Computed values

*Ni(CH2CHCH2) + *O → *Ni(CH2CHCH) + *OH on Ni(111) was studied in harmonic transition-state theory on rev-vdW-DF2 (remark: this method missed its lab check on barriers), where its log10 of the forward rate coefficient in s⁻¹ per surface site at 200 °C, for unit coverages of the reactants equals 0.3, its log10 of the forward rate coefficient in s⁻¹ per surface site at 300 °C, for unit coverages of the reactants equals 2.4, its log10 of the forward rate coefficient in s⁻¹ per surface site at 400 °C, for unit coverages of the reactants equals 3.8 and its log10 of the reverse rate constant in s⁻¹ at 300 °C, per site at unit coverages equals 3.8. Within harmonic transition-state theory on rev-vdW-DF2, the reaction Ru(dmbd)* → Ru(CH3C(CH)C(CH2)CH3)* + H* on Al/Ru-terminated RuAl(110) (dmbd: 2,3-dimethylbutadiene) (remark: this method missed its lab check on barriers; the barrier may be too low, as DFT didn't follow the whole path) is found to have a log₁₀ of the forward rate constant k_f (s⁻¹) at 200 °C of 6.4, a log₁₀ of the forward rate constant k_f (s⁻¹) at 300 °C of 7.5, a log₁₀ of the forward rate constant k_f (s⁻¹) at 400 °C of 8.2 and a log10 of the reverse rate constant in s⁻¹ at 300 °C, per site at unit coverages of 6.0.